| Crystal | Symmetry | System | Method | Result |
|---|---|---|---|---|
| Mg2AuInS4 | I-42m | biaxial ε∥ = +3%, (001) plane | DFT-PBEsol | strain energy 6.233 meV atom⁻¹; average in-plane stress (tensile positive) 1.443 GPa |
| antiperovskite Ba3SnO | - | biaxial ε∥ = -1.5%, (001) plane | WC | strain energy 4.317 meV atom⁻¹; average in-plane stress (tensile positive) -1.516 GPa |
| NaBeAs | P63/mmc | biaxial ε∥ = +2%, (10-10) plane | PET-OMAD-S (machine-learned potential) | strain energy 4.779 meV atom⁻¹; average in-plane stress (tensile positive) 1.980 GPa |
| BeHg4Se5 | I-4 | biaxial ε∥ = +1.6%, (100) plane | SOGGA | strain energy 2.299 meV atom⁻¹; average in-plane stress (tensile positive) 0.924 GPa |
| Cs4CdZnGe2 | C2/m | +3% biaxial strain in the (001) plane, other dimensions held | PET-OMAD-S (machine-learned potential) | strain energy 6.457 meV atom⁻¹; average in-plane stress (tensile positive) 0.834 GPa |
| Cd4Hg2SeSTe4 | C222 | biaxial ε∥ = +1%, (001) plane | DFT-r2SCAN | strain energy 0.722 meV atom⁻¹; average in-plane stress (tensile positive) 0.397 GPa |
| BaGe2As2 | P42mc | +4.5% shear deformation between [001] and [100] | SOGGA11 | strain energy 4.986 meV atom⁻¹; shearing stress (τ) 1.351 GPa |
| A15 V3Co | - | (110) in-plane biaxial strain of +2%, no out-of-plane cell relaxation | MEAM (force field) | strain energy 11.42 meV atom⁻¹; average in-plane stress (tensile positive) 6.806 GPa |
| BaSbO3 | C2/m | uniaxial strain ∥ [001]: +2.25% | DFT-r2SCAN | strain energy 3.798 meV atom⁻¹; uniaxial stress σ (positive in tension) 3.704 GPa |
| SrMgSn2Se4 | Cmmm | (100) in-plane biaxial strain of +3%, no out-of-plane cell relaxation | DFT-PBEsol | strain energy 17.31 meV atom⁻¹; average in-plane stress (tensile positive) 3.398 GPa |
| TaSn2PtS8 | P2/m | -1% biaxial strain in the (001) plane | r2SCAN+rVV10 | strain energy 2.302 meV atom⁻¹; average in-plane stress (tensile positive) -1.755 GPa |
| ordered Mg2Sn0.5Si0.5O4 | P3m1 | uniaxial strain ∥ [1-100]: +1% | PET-OMAD-S (machine-learned potential) | strain energy 0.217 meV atom⁻¹; uniaxial stress σ (positive in tension) 0.546 GPa |